Rb2KPbBr6 (P21/c) | r2SCAN+rVV10 | 4p-projected electron count per Rb site in the occupied bands 6.0 | normalized first moment of the occupied Rb 4p projected density of states about the VBM -9.59 eV | 3p-projected electron count per K site in the occupied bands 6.0 | normalized first moment of the occupied K 3p projected density of states about the VBM -12.38 eV | 6s-projected electron count per Pb site in the occupied bands 1.7 | normalized first moment of the occupied Pb 6s projected density of states about the VBM -7.00 eV